{"formula": "ZnInGaO4", "sg": "No. 160", "case": "silicon substituting for zinc, modeled as ordered, charge state q = +2", "xc": "DFT (PBEsol)", "remark": "its small supercell probably lowers the symmetry", "Si-O bond length (3 nearest O atoms) [angstrom]": 1.68, "Si–O bond-stretching stiffness for each of the 3 O atoms closest to Si [eV/Å²]": 16.6, "Si–O distance (4th nearest O atom) [angstrom]": 1.69, "spring constant along the line from silicon to the 4th closest oxygen atom [eV/Å²]": 14.8, "Si–O distance (5th nearest O atom) [angstrom]": 2.62, "spring constant along the line from silicon to the 5th closest oxygen atom [eV/Å²]": -2.3}
{"formula": "α-Al2O3", "case": "silicon substituting for aluminum, defect charge of +1", "xc": "DFT (r2SCAN)", "Si-O bond length (3 nearest O atoms) [angstrom]": 1.76, "Si–O bond-stretching stiffness for each of the 3 O atoms closest to Si [eV/Å²]": 7.4, "distance from Si to each of its 4th through 6th closest O neighbors [angstrom]": 1.87, "Si–O stretching force constant for the 4th to 6th nearest O atoms [eV/Å²]": 1.1}
{"formula": "monoclinic Ga2O3", "case": "silicon substituting for gallium, fourfold-coordinated (tetrahedral) Ga site, net charge +1", "xc": "DFT (PBEsol)", "shortest Si–O interatomic distance [angstrom]": 1.66, "Si–O stretching force constant for the nearest O atom [eV/Å²]": 19.6, "d(Si–O) for the 2nd–3rd nearest O atoms [angstrom]": 1.66, "radial force constant k_r between Si and each of the 2nd to 3rd closest neighbouring O atoms [eV/Å²]": 18.5, "Si–O distance (4th nearest O atom) [angstrom]": 1.67, "spring constant along the line from silicon to the 4th closest oxygen atom [eV/Å²]": 16.8}
{"formula": "c-In2O3", "case": "silicon substituting for indium, In position of site symmetry S6, defect charge +1", "xc": "DFT (r2SCAN)", "Si-O bond length (6 nearest O atoms) [angstrom]": 1.86, "Si–O bond-stretching stiffness for each of the 6 O atoms closest to Si [eV/Å²]": 1.1}